Mg16Cr7N24S in Pm by r2SCAN => volumetric mass density 3.34 g/cm³, energy relative to competing phases 61 meV atom⁻¹, cohesion energy 4.35 eV/atom
orthorhombic Cr11Si24S in F222 by r2SCANh => volumetric mass density 5.06 g/cm³, energy relative to competing phases 254 meV atom⁻¹
cubic SnZr7Pb8O24 in Pm-3m by r2SCANh => volumetric mass density 8.19 g/cm³, energy relative to competing phases 96 meV atom⁻¹
K3Mn2F7 in I4/mmm by r2SCAN+U+rVV10 => volumetric mass density 3.22 g/cm³, energy relative to competing phases 2 meV atom⁻¹
brannerite-type V2ZnO6 in C2/m by r2SCAN+U => volumetric mass density 4.37 g/cm³, energy relative to competing phases 5 meV atom⁻¹ [experimental value: V2ZnO6 (C2): density 4.38 g/cm³ (single crystal, X-ray density)]
rhombohedral Bi4As2S3 in R-3m by r2SCAN+rVV10 => volumetric mass density 7.13 g/cm³, energy relative to competing phases 57 meV atom⁻¹, cohesion energy 3.05 eV/atom, electronic DOS g(E_F) 0.08 per eV per atom
monoclinic HgMg2Te3 in Cc by r2SCAN+rVV10 => volumetric mass density 5.18 g/cm³, energy relative to competing phases 12 meV atom⁻¹, cohesion energy 2.71 eV/atom
cubic BiLa in Fm-3m, no spin by r2SCAN => volumetric mass density 7.82 g/cm³, cohesion energy 4.42 eV/atom, electronic DOS g(E_F) 0.066 per eV per atom
triclinic ZrSrBa3N4 in P-1, no spin by r2SCAN => volumetric mass density 5.52 g/cm³, cohesion energy 4.69 eV/atom
tetragonal ReCr4 in I4/m by r2SCAN => volumetric mass density 10.17 g/cm³, energy relative to competing phases 70 meV atom⁻¹, cohesion energy 4.18 eV/atom, electronic DOS g(E_F) 0.50 per eV per atom
trigonal Pt2Ni9Sb in P-3m1 by r2SCAN => volumetric mass density 11.87 g/cm³, energy relative to competing phases 34 meV atom⁻¹, cohesion energy 4.73 eV/atom, electronic DOS g(E_F) 0.96 per eV per atom
cubic Zn23Y6 in Fm-3m by r2SCAN => volumetric mass density 6.82 g/cm³, energy relative to competing phases 19 meV atom⁻¹, cohesion energy 2.38 eV/atom, electronic DOS g(E_F) 0.31 per eV per atom
orthorhombic AgNa2Sb in Cmcm by r2SCAN+rVV10 => volumetric mass density 4.46 g/cm³, energy relative to competing phases -30 meV atom⁻¹, cohesion energy 2.48 eV/atom
monoclinic SnPtDy2 in P2_1/m by r2SCAN+rVV10 => volumetric mass density 10.84 g/cm³, energy relative to competing phases 11 meV atom⁻¹, electronic DOS g(E_F) 0.27 per eV per atom
tetragonal In4Se in I4/m by r2SCAN+rVV10 => volumetric mass density 7.03 g/cm³, energy relative to competing phases 115 meV atom⁻¹, cohesion energy 2.80 eV/atom, electronic DOS g(E_F) 0.38 per eV per atom
tetragonal ZnYPO in P4/nmm by r2SCAN+rVV10 => volumetric mass density 5.18 g/cm³, energy relative to competing phases 34 meV atom⁻¹, cohesion energy 5.19 eV/atom